1. aqueous-phase Si–N bond breaking by HF in silicon nitride modeled by the SiF3-NHSi(NH2)3 cluster, plus 3 explicit H2O, etchant conc. 1 M, proceeding associatively on a path other than the lowest found: PBE0-D3(BJ)/SMD//B3LYP-D4 (remark: this method missed its lab check; ωB97M-V's Si-N barriers are far below those from measured etch rates) Gibbs energy barrier at 25 °C (largest rise from the reactants or any minimum reached first) 48.7 kJ/mol
2. aqueous In-N scission with H3PO4 as the etching species (In(OH)F(H2O)-NHIn(OH)2(H2O) cluster for InN), pathway other than the lowest located, new ligand first coordinates at the metal center, 3 additional waters treated explicitly, 1 molar etchant: ωB97M-V/SMD//B3LYP-D4 (remark: this method missed its lab check; the metal has fewer neighbors than in many solids, so may react far more easily than its film; the metal may hold too few waters; ωB97M-V's barriers on metals are below measured ones; forms with a further bridge, which can be much lower, were left out) Gibbs energy barrier at 25 °C (largest rise from the reactants or any minimum reached first) 77.8 kJ/mol